First-principles data

PBE+D3(BJ) predicts that a sheet of Hf2TiSnS8 (Pm) (1 layer) has an ionization energy of 6.36 eV. GGA-PBE predicts that a two-dimensional structure of hexagonal BAs (P6₃/mmc, No. 194) (3 layers) has an ionization energy of 4.83 eV. LDA gives orthorhombic Bi₂Se₃(100) (Pnma, No. 62) (5.8 Å film) an ionization energy of 5.58 eV. GGA-PBE predicts that monoclinic CsReN₂F₂(001) (C2/c, No. 15) (12.2 Å film) has an ionization energy of 5.11 eV. GGA-PBE predicts that orthorhombic HfZr₂TiO₈(010) (Cmmm, No. 65) (10.3 Å film) has an ionization energy of 6.80 eV. PBEsol+D3(BJ) gives orthorhombic InSe(001) (Pnnm, No. 58) (8.3 Å film) an ionization energy of 5.38 eV. GGA-PBE predicts that the (100) surface of HfO2 (P42/nmc) (7.1 Å film) has an ionization energy of 5.80 eV. GGA-PBE gives rhombohedral ordered SnSe₀.₅Te₀.₅(112̄0) (R3̄m, No. 166) (4.3 Å film) an ionization energy of 4.77 eV.